Calculated properties

r²SCAN+rVV10 run on Fm3̄m Na₂Te(110) on a Pnma CaTiO₃(010) substrate finished: W_sep = 0.706 J m⁻², shortest nearest-neighbour distance across the interface = 2.31 Å, interfacial dipole energy = -0.0405 eV
r²SCAN+rVV10 run on C2/m TaAs₂(100) on a P6̄m2 InSe(0001) substrate (remark: this method failed a lab check: work of separation) finished: W_sep = 0.357 J m⁻²
r²SCAN+rVV10 run on R-3m TlBiTe2(0001) on C2/c NdNbO4(22-1) finished: W_sep = 0.340 J m⁻², shortest nearest-neighbour distance across the interface = 2.54 Å, interfacial dipole energy = -0.482 eV
r²SCAN+rVV10 run on P-3m1 SnS2(0001) on P21/c Bi2O3(11-1) finished: W_sep = 0.301 J m⁻², shortest nearest-neighbour distance across the interface = 3.24 Å, interfacial dipole energy = 0.355 eV
r²SCAN+rVV10 run on Pm3̄m ZrRh₃(111) on a R3̄m Sb(0001) substrate finished: W_sep = 2.44 J m⁻², shortest nearest-neighbour distance across the interface = 2.56 Å, contact potential difference (CPD) = 0.187 eV
r²SCAN+rVV10 run on P3121 Te(10-10) on Fd-3m Ge(100) finished: W_sep = 0.776 J m⁻², shortest nearest-neighbour distance across the interface = 2.61 Å, interfacial dipole energy = -0.136 eV
r²SCAN+rVV10 run on I4̄2d AgAlSe₂(101) on a Pbam PbZrO₃(001) substrate finished: W_sep = 1.37 J m⁻², shortest nearest-neighbour distance across the interface = 1.76 Å, interfacial dipole energy = 2.03 eV
r²SCAN+rVV10 run on P6̄m2 NbN(101̄0) on an Ia3̄ Lu₂O₃(110) substrate (remark: this method failed a lab check: work of separation) finished: W_sep = 1.42 J m⁻²
r²SCAN+rVV10 run on P2₁3 FeSi(110) on an I4̄2m Cu₂ZnSiTe₄(110) substrate, fit 2 finished: W_sep = 1.33 J m⁻², shortest nearest-neighbour distance across the interface = 2.37 Å, interfacial dipole energy = -0.134 eV
r²SCAN+rVV10 run on P3̄m1 BaMg₂As₂(101̄1) on a R3̄m Ba₃P₂O₈(011̄5) substrate finished: W_sep = 0.731 J m⁻², shortest nearest-neighbour distance across the interface = 1.97 Å, interfacial dipole energy = 0.353 eV
r²SCAN+rVV10 run on Pbam Bi₂Al₄O₉(010) on a R3̄m Bi₂Te₂S(0001) substrate finished: W_sep = 0.168 J m⁻², shortest nearest-neighbour distance across the interface = 3.45 Å, interfacial dipole energy = 0.0224 eV
r²SCAN+rVV10 run on P63/mmc Re(10-10) on Pa-3 PtAs2(100) (remark: this method failed a lab check: work of separation) finished: W_sep = 3.22 J m⁻²
r²SCAN+rVV10 run on Cmcm InBr(111) on P63/mmc MoTe2(0001) finished: W_sep = 0.329 J m⁻², shortest nearest-neighbour distance across the interface = 3.42 Å, interfacial dipole energy = 0.0336 eV
r²SCAN+rVV10 run on Fd3̄m LaPt₂(100) on a Cmc2₁ MoP₂(021) substrate finished: W_sep = 2.47 J m⁻², shortest nearest-neighbour distance across the interface = 2.21 Å, contact potential difference (CPD) = -0.787 eV
r²SCAN+rVV10 run on P3̄m1 Nd₂O₂Se(011̄1) on a Pnma Sb₂S₃(101) substrate finished: W_sep = 0.635 J m⁻², shortest nearest-neighbour distance across the interface = 2.71 Å, interfacial dipole energy = -1.10 eV
r²SCAN+rVV10 run on R3̄m SnSb₂Te₄(0001) on a R3̄ MgTiO₃(0001) substrate finished: W_sep = 0.370 J m⁻², shortest nearest-neighbour distance across the interface = 3.09 Å, interfacial dipole energy = -0.218 eV
r²SCAN+rVV10 run on Im3̄m Cs(111) on a P6₃/mmc SrAgP(0001) substrate (remark: this method failed a lab check: work of separation) finished: W_sep = 0.746 J m⁻²
r²SCAN+rVV10 run on P6̄m2 MoC(101̄1) on a Fm3̄m Cu(111) substrate, fit 2 finished: W_sep = 3.17 J m⁻², shortest nearest-neighbour distance across the interface = 2.12 Å, contact potential difference (CPD) = -0.964 eV
r²SCAN+rVV10 run on Im3̄m Cr(100) on a R3̄m PdCoO₂(011̄2) substrate finished: W_sep = 3.15 J m⁻², shortest nearest-neighbour distance across the interface = 2.02 Å, contact potential difference (CPD) = -1.24 eV
r²SCAN+rVV10 run on Au(001)/polar orthorhombic hafnia-type ZrO₂(100) stack (remark: this method failed a lab check: a work of adhesion's change between two substrates) finished: W_sep = 0.660 J m⁻², min(W_sep, 2γ_metal) = 0.664 J m⁻², equilibrium wetting angle θeq = 122 °
r²SCAN+rVV10 run on R3̄m Bi(011̄5) on a P4mm PbTiO₃(100) substrate (remark: this method failed a lab check: work of separation) finished: W_sep = 0.389 J m⁻²
r²SCAN+rVV10 run on Pm-3n Nb3Pt(110) on Fm-3m Au(111) finished: W_sep = 3.90 J m⁻², shortest nearest-neighbour distance across the interface = 2.64 Å, contact potential difference (CPD) = -1.09 eV
r²SCAN+rVV10 run on P6₃/m Nb₃S₄(101̄0) on a Pm3̄m NiAl(110) substrate finished: W_sep = 1.50 J m⁻², shortest nearest-neighbour distance across the interface = 2.40 Å, contact potential difference (CPD) = -1.23 eV
r²SCAN+rVV10 run on Pm3̄m BaMoO₃(100) on a P4̄m2 Ga₂AsP(001) [zincblende (100)] substrate, fit 4 (remark: this method failed a lab check: work of separation) finished: W_sep = 1.62 J m⁻²